Simulation summary

formula & case & method & remark & result \\
\hline
baddeleyite (ZrO$_{2}$) & Mn incorporated on the Zr sublattice, charge +1, spin 2, about C1 symmetry, nucleus: O with 1 Mn at 1.89 Å and 3 Zr at 2.19 to 2.32 Å, 1.89 Å from the atom with the most spin & r2SCAN on HSE06 geometries & - & ¹⁷O quadrupole coupling constant -4.32 MHz; spin-up minus spin-down electron count in the atom's Voronoi cell 0.002 electrons \\
wurtzite AlN & interstitial N neighboring Ge incorporated on the Al sublattice, charge -1, spin 1/2, about Cs symmetry, nucleus: Ge with 4 N at 1.79 to 2.03 Å, part of the defect and with the most spin & DD-PBE0 on HSE06 geometries & this charge is never the stable one & germanium-73 quadrupole coupling constant (QCC) 78.5 MHz; spin-up minus spin-down electron count in the atom's Voronoi cell 0.314 electrons \\